First-principles data

At the r2SCAN shifted to the HSE06 gap level, RaBeSiO$_{4}$ (Cm) shows a static index of refraction (electronic only) of 1.67, an ε$_{inf}$ of 2.78, a RI at 589 nm of 1.68, a Δn(λ → ∞) of 0.007, a Δn at 589 nm of 0.008 and an Abbe number (ν$_{d}$) of 70.